DFT results

## cubic MnCo$_2$Al [Fm$\bar{3}$m], under biaxial strain of +1.6% in the (001) plane, other dimensions fixed
r2SCAN results
average nearest-neighbor distance: 2.478 Å
minimum distance from Al to its nearest neighbors: 2.478 Å
maximum first-shell bond length around aluminum: 2.478 Å

## monoclinic HgZn$_3$S$_2$Se$_2$ [Pm], +3% strain along [100], no Poisson relaxation
HSE06 results
average nearest-neighbor distance: 2.429 Å
minimum distance from Zn to its nearest neighbors: 2.358 Å
maximum first-shell bond length around zinc: 2.559 Å

## tetragonal B$_2$CSe [I$\bar{4}$2d], lattice parameters set to B$_2$CS values
r2SCAN results
average nearest-neighbor distance: 1.713 Å
avg. NN distance at the Se site (4 neighbors): 2.009 Å

## rhombohedral graphite (carbon), +1.12% shear deformation between [1$\bar{1}$00] and [11$\bar{2}$0]
r²SCAN+rVV10 results
average nearest-neighbor distance: 1.413 Å
minimum distance from C to its nearest neighbors: 1.413 Å
maximum first-shell bond length around carbon: 1.422 Å

## monoclinic K$_2$Na$_2$SnO$_4$ [C2/m], lattice parameters set to K$_2$Na$_2$PbO$_4$ values
HSE06 results
average nearest-neighbor distance: 2.248 Å
avg. NN distance at the Sn site (6 neighbors): 2.190 Å

## BaLa2Pt [R3m], on the lattice of BaLa2Co
r2SCAN results
average nearest-neighbor distance: 3.190 Å
avg. NN distance at the Pt site (6 neighbors): 2.897 Å

## β-mercury sulfide [F$\bar{4}$3m], under biaxial strain of +3% in the (001) plane, other dimensions fixed
r2SCAN results
average nearest-neighbor distance: 2.619 Å
minimum distance from Hg to its nearest neighbors: 2.619 Å
maximum first-shell bond length around mercury: 2.619 Å

## rhombohedral La$_2$Ge$_2$Se [R$\bar{3}$m], lattice parameters set to La$_2$Ge$_2$Te values
r2SCAN results
average nearest-neighbor distance: 2.982 Å
avg. NN distance at the Se site (6 neighbors): 3.264 Å

## cubic WMnNiAl [F$\bar{4}$3m], +3% shear deformation between [001] and [110]
r2SCAN results
average nearest-neighbor distance: 2.491 Å
minimum distance from Ni to its nearest neighbors: 2.488 Å
maximum first-shell bond length around nickel: 2.591 Å

## akimotoite (magnesium metasilicate) [R$\bar{3}$], +4.5% shear deformation between [11$\bar{2}$0] and [0001]
HSE06 results
average nearest-neighbor distance: 1.800 Å
minimum distance from Si to its nearest neighbors: 1.759 Å
maximum first-shell bond length around silicon: 1.845 Å

## orthorhombic Ga$_3$AlBP$_5$ [Imm2], lattice parameters set to Ga$_3$AlBAs$_5$ values
r2SCAN results
average nearest-neighbor distance: 2.366 Å
avg. NN distance at the P site (4 neighbors): 2.387 Å

## VSn2S6 [R-3], on the lattice of ZrSn2S6
r²SCAN+D3(BJ) results
average nearest-neighbor distance: 2.444 Å
avg. NN distance at the V site (6 neighbors): 2.402 Å

## tetragonal aluminium sulfide [I4$_1$md], lattice parameters set to Ga$_2$S$_3$ values
r2SCAN results
average nearest-neighbor distance: 2.235 Å
avg. NN distance at the Al site (4 neighbors): 2.278 Å

## CaTi2O4-type magnesium aluminate, +1% strain along [001], no Poisson relaxation
r2SCAN results
average nearest-neighbor distance: 1.905 Å
minimum distance from Mg to its nearest neighbors: 2.020 Å
maximum first-shell bond length around magnesium: 2.207 Å

## orthorhombic Li$_5$NBr$_2$ [Immm], +2.25% shear deformation between [010] and [100]
HSE06 results
average nearest-neighbor distance: 2.090 Å
minimum distance from Br to its nearest neighbors: 2.633 Å
maximum first-shell bond length around bromine: 2.754 Å

## Pb2Fe2OS2F2 [I4/mmm], on the lattice of Ba2Fe2OS2F2
r2SCAN results
average nearest-neighbor distance: 2.420 Å
avg. NN distance at the Pb site (4 neighbors): 2.573 Å